Sn5ZnO6 [Pmm2] by SevenNet-0+D3(BJ) (machine-learned potential) => lowest q = 0 optical phonon frequency ν_opt (minus sign if imaginary) 40.78 cm⁻¹
TiSnS4 [Imma] by PBEsol => lowest q = 0 optical phonon frequency ν_opt (minus sign if imaginary) -120.0 cm⁻¹
In4AlP3As2 [R3m] by PBE => lowest q = 0 optical phonon frequency ν_opt (minus sign if imaginary) 35.52 cm⁻¹
LuNiZnIn [F-43m] by PET-OMat-S (machine-learned potential) => lowest q = 0 optical phonon frequency ν_opt (minus sign if imaginary) 97.36 cm⁻¹
SnPt2S6 [C2/m] by PET-OMAD-S+D3(BJ) (machine-learned potential) (remark: doubtful: it relaxed to a cell whose proportions differ from the given one's by over 8%) => lowest q = 0 optical phonon frequency ν_opt (minus sign if imaginary) 59.08 cm⁻¹
ZrTa2Si6 [C222] by MACE-MPA-0 (machine-learned potential) => lowest q = 0 optical phonon frequency ν_opt (minus sign if imaginary) 115.8 cm⁻¹
Co2Cu2Al [I4/mmm] by PET-OMat-S (machine-learned potential) => lowest q = 0 optical phonon frequency ν_opt (minus sign if imaginary) 163.2 cm⁻¹
NiCu2Al [P3m1] by PBE => lowest q = 0 optical phonon frequency ν_opt (minus sign if imaginary) 92.04 cm⁻¹
RuIrCo [Imm2] by MACE-MPA-0 (machine-learned potential) => lowest q = 0 optical phonon frequency ν_opt (minus sign if imaginary) 134.5 cm⁻¹
CoNiCu [I4mm] by EAM (force field) => lowest q = 0 optical phonon frequency ν_opt (minus sign if imaginary) 165.9 cm⁻¹
PtPdSi [C2/m] by SevenNet-l3i5 (machine-learned potential) (remark: doubtful) => lowest q = 0 optical phonon frequency ν_opt (minus sign if imaginary) 81.12 cm⁻¹
GeSi4C [P3m1] by PBEsol => lowest q = 0 optical phonon frequency ν_opt (minus sign if imaginary) 81.24 cm⁻¹
MgZnSe2 [R3m] by PBE => lowest q = 0 optical phonon frequency ν_opt (minus sign if imaginary) 53.83 cm⁻¹
W2MoSi6 [C222] by PET-OMAD-S+D3(BJ) (machine-learned potential) => lowest q = 0 optical phonon frequency ν_opt (minus sign if imaginary) 151.4 cm⁻¹
Mg2SnSiN4 [I-4] by PET-MAD-S 1.6 (machine-learned potential) => lowest q = 0 optical phonon frequency ν_opt (minus sign if imaginary) 235.7 cm⁻¹
Co5Pt [P2/m] by PET-OMat-S (machine-learned potential) => lowest q = 0 optical phonon frequency ν_opt (minus sign if imaginary) 93.39 cm⁻¹
Ge2TeSe [R3m] by PET-OMat-S (machine-learned potential) => lowest q = 0 optical phonon frequency ν_opt (minus sign if imaginary) 42.57 cm⁻¹
InGaS3 [R32] by PET-MAD-S 1.6 (machine-learned potential) => lowest q = 0 optical phonon frequency ν_opt (minus sign if imaginary) 63.85 cm⁻¹
C [R-3m], free-standing 2D crystal, 4 layers thick by r²SCAN+rVV10 => lowest q = 0 optical phonon frequency ν_opt (minus sign if imaginary) -30.35 cm⁻¹
Ta2NbC3 [Immm] by PET-OMat-S (machine-learned potential) => lowest q = 0 optical phonon frequency ν_opt (minus sign if imaginary) 106.4 cm⁻¹
Ti2PBr [P-6m2] by PBE => lowest q = 0 optical phonon frequency ν_opt (minus sign if imaginary) 133.6 cm⁻¹
ScNbN2Br2 [Pmm2] by PBE+D3(BJ) => lowest q = 0 optical phonon frequency ν_opt (minus sign if imaginary) -87.25 cm⁻¹
ZrTiSi2 [Pmc21] by PBE => lowest q = 0 optical phonon frequency ν_opt (minus sign if imaginary) 141.2 cm⁻¹
Rh3Co2Al5 [C2/m] by SevenNet-0 (machine-learned potential) => lowest q = 0 optical phonon frequency ν_opt (minus sign if imaginary) 110.9 cm⁻¹
W3MoSi8 [Cmmm] by PET-MAD-S 1.6 (machine-learned potential) => lowest q = 0 optical phonon frequency ν_opt (minus sign if imaginary) 122.9 cm⁻¹
SrCdSnH2 [P3m1] by RPBE => lowest q = 0 optical phonon frequency ν_opt (minus sign if imaginary) 69.65 cm⁻¹
WCu5 [P6322] by PET-OMat-S (machine-learned potential) => lowest q = 0 optical phonon frequency ν_opt (minus sign if imaginary) 50.91 cm⁻¹
CdHgZn3S5 [R3m] by Stillinger-Weber (force field) => lowest q = 0 optical phonon frequency ν_opt (minus sign if imaginary) 42.45 cm⁻¹
ScInN2 [P3m1] by r²SCAN+D3(BJ)-ATM => lowest q = 0 optical phonon frequency ν_opt (minus sign if imaginary) 127.3 cm⁻¹
SrCa3O4 [R-3m] by rigid-ion Morse (force field) => lowest q = 0 optical phonon frequency ν_opt (minus sign if imaginary) 113.2 cm⁻¹
Al5As4Sb [R3m] by PBEsol => lowest q = 0 optical phonon frequency ν_opt (minus sign if imaginary) 42.12 cm⁻¹
TiNbSi2 [Immm] by PET-OMat-S (machine-learned potential) => lowest q = 0 optical phonon frequency ν_opt (minus sign if imaginary) 61.93 cm⁻¹